| Crystal | Case | Method | Remark | Result |
|---|---|---|---|---|
| clean (001)-oriented monoclinic HfO$_2$ surface | F atom (bonded to C; F-C 1.32 Å; one of 2 alike) of intact adsorbed hexafluoroacetylacetone (enol), at a coverage of 0.95/nm² | PBEsol ΔSCF on r2SCAN+rVV10 geometries | not checked against measurements; the surface is metastable, as it has a lower form; at best metastable, as a reacted form is lower; a bond of the surface opens | core-level F 1s binding-energy shift relative to F bonded to C in gaseous Hhfac, a mean over 3 such atoms -0.31 eV |
| bare (0001) face of beta-Si$_3$N$_4$ | F atom (bonded to Si of the surface) of reacted hexafluorobutadiene (split into C2F3 (on N and Si), C2F2 (on N and Si) and F (on Si)), at a coverage of 0.67/nm² | PBEsol ΔSCF on r2SCAN+rVV10 geometries | not checked against measurements; the surface is metastable, as it has a lower form; other products may be lower | core-level F 1s binding-energy shift relative to F bonded to C in gaseous C$_4$F$_6$, F-C 1.31 Å -3.23 eV |
| fluorinated (111) surface of cubic bixbyite In$_2$O$_3$ with 3.4 bridging F atoms per nm² | F atom (in F5Mo; bonded to Mo; one of 3 alike) of reacted MoF6 (split into F5MoO (with O from the slab, on In) and F (on In)), at a coverage of 0.56/nm² | HSE06 ΔSCF on r2SCAN+rVV10 geometries | not checked against measurements; other products may be lower; less sure, as electrons probably drifted into a level that the hole pulls down | F 1s binding energy minus that of F bonded to Mo in gaseous MoF$_6$ -1.92 eV |
| bare wurtzite ZnO(10-10) | F atom (in F5W; bonded to W, and to Zn of the surface) of the adsorbed product of the step WF6 → WF5* + F*, coverage 0.75 per nm² | PBEsol ΔSCF on r2SCAN+rVV10 geometries | not checked against measurements; the product may have lower forms; less sure, as electrons probably drifted into a level that the hole pulls down | F 1s binding energy minus that of F bonded to W in gaseous WF$_6$ -2.30 eV |